tetragonal In4Sc4Y5 (space group No. 87) / r2SCAN / electrons outside the atoms per formula unit: 0.67
Ca4Pd2PtAg (space group R-3m) / r2SCAN / volume: 22.1 Å³ per atom
orthorhombic Ga5CuNiLa (space group No. 44) / r2SCAN / elastic constant (C11): 156 GPa / elastic constant (C12): 73.3 GPa / elastic constant (C13): 45.9 GPa / elastic constant (C22): 181 GPa / elastic constant (C23): 65.0 GPa / elastic constant (C33): 152 GPa
trigonal Sn6RhBa2 (space group No. 164) / r2SCAN / mean Bader charge (Ba): 1.20 e / mean Bader charge (Rh): -0.89 e / mean Bader charge (Sn): -0.25 e
K2Fe2Cl7 (space group C2/m) / r2SCAN+U+rVV10 / electron density of states mass: 14 m_e / effective density of conduction states at 300 K: 1.3e+21 per cm³ / distance to the next conduction band of its spin: 1.08 eV / hole density of states mass: 14 m_e / effective density of valence states at 300 K: 1.3e+21 per cm³ / distance to the next valence band of its spin: 1.34 eV
CaI2 (space group P-3m1) / r2SCAN+rVV10 / shear modulus: 8.1 GPa / Young's modulus: 20.4 GPa / Poisson ratio: 0.26 / density: 4.05 g/cm³ / hydrostatic bulk modulus: 13.7 GPa / universal anisotropy index: 1.2 [observed: density 3.96 g/cm³ (288 to 298 K)]
monoclinic Sr4SbAt5 (space group No. 12) / r2SCAN+rVV10 / volume: 45.4 Å³ per atom
monoclinic PbLi2GeTe4 (space group No. 8) / HSE06 / calculated least direct gap: 1.14 eV / calculated band gap with spin-orbit coupling: 0.94 eV / calculated least direct gap with spin-orbit coupling: 1.08 eV
ZnGa6Sn (space group P-1) / r2SCAN / absorption of a small sphere in water (400 to 700 nm): 4.9 μm²/μm³ / absorption of a small sphere in water (700 to 1350 nm): 1.7 μm²/μm³
NiCN2 (space group P63/mmc) / r2SCAN / bulk modulus: 135 GPa
rhombohedral Ga6CuRhBa2 (space group No. 166) / r2SCAN / states at the Fermi level: 0.41 per eV per atom
orthorhombic InRaP (space group No. 62) / r2SCAN+rVV10 / mean Bader charge (Ra): 1.35 e / mean Bader charge (In): 0.13 e / mean Bader charge (P): -1.49 e
triclinic K2C5O9N8 (space group No. 2) / HSE06 / calculated least direct gap: 3.64 eV / calculated band gap with spin-orbit coupling: 3.60 eV
cubic GaPtCu2 (space group No. 216) / r2SCAN / volume: 13.2 Å³ per atom
Ba2Au3Al4Si (space group P-4m2) / r2SCAN / permittivity at 633 nm (ε1): -4.8 / permittivity at 633 nm (ε2): 18
orthorhombic BiGaLa2 (space group No. 63) / r2SCAN+rVV10 / plasma frequency: 1.78 eV / rms Fermi velocity: 3.03 ×10⁵ m/s / resistivity times mean free path: 50.7 ×10⁻¹⁶ Ω m² / lowest plasma frequency: 0.78 eV / highest plasma frequency: 2.18 eV / resistivity times mean free path along best axis: 33.7 ×10⁻¹⁶ Ω m²